Computed values

Formula & Space group & Theory & Conduction-band effective mass [mₑ] \\
\hline
CuGaMg₂S₄ & No. 121 & r²SCAN, without spin-orbit coupling, over all directions & 0.26 \\
RbK2ScV2O8 & P-3m1 & r²SCAN+rVV10 & 1.58 \\
Sr16Rh8Ta7SbO48 & I4/m & r²SCAN, without spin-orbit coupling, over all directions & 0.67 \\
Ca₂O₄Sn & No. 55 & HSE06 with spin-orbit coupling where it matters, over all directions & 0.39 \\
BaBi₂OSr₃ & No. 107 & HSE06 with spin-orbit coupling where it matters, over all directions & 0.22 \\
O₄Sc₄Se₃ & No. 38 & r²SCAN+rVV10, without spin-orbit coupling, over all directions & 0.19 \\
SSnTe & No. 14 & r²SCAN+rVV10, without spin-orbit coupling, over all directions & 0.62 \\
ZnSiF6 & R-3 & r²SCAN+rVV10 & 0.58 \\